pyrite platinum pernitride | r²SCAN | minimum optical phonon frequency ω_min at the Γ point (imaginary modes negative) 179.4 1/cm | lattice thermal conductivity (κxx + κyy + κzz)/3 at 300 K 258.8 W m-1 K-1 | directionally averaged lattice thermal conductivity at 300 K without isotope scattering 281.2 W m-1 K-1
chalcopyrite ZnSiAs2 (I-42d), at 0.5 GPa | PBEsol | minimum optical phonon frequency ω_min at the Γ point (imaginary modes negative) 71.44 1/cm
Sr2TeH2 (#139) | r²SCAN | minimum optical phonon frequency ω_min at the Γ point (imaginary modes negative) 88.57 1/cm | average ε∞ 5.132 | polarization-averaged long-wavelength refractive index 2.265 | signed birefringence (nε − nω) -0.025
LaYCo (Immm) | HSE12 | minimum optical phonon frequency ω_min at the Γ point (imaginary modes negative) 46.80 1/cm